Computed values

| compound | space group | case | functional | result |
|---|---|---|---|---|
| AgCuCo4Ti2 | #123 | at 10 GPa | PBEsol | lattice parameter a 3.712 Å; cell parameter along the c axis 13.34 Å; density ρ 9.085 g/cc; mean nearest-neighbour (NN) spacing 2.483 Å; mean distance d_avg of the 12 nearest atoms from the Ag site 2.570 Å |
| Mo5Nb2 | #139 | - | r²SCAN | lattice parameter a 3.186 Å; cell parameter along the c axis 22.40 Å; density ρ 9.721 g/cc; mean nearest-neighbour (NN) spacing 2.744 Å; minimum first-shell distance around Nb 2.775 Å; largest Nb–ligand distance in the first coordination shell 2.797 Å |